We ran BEEF-vdW on the (11-20) face of AlBNP [P3m1] (9.5 Å thin film) and found that its ionisation energy is 5.31 eV.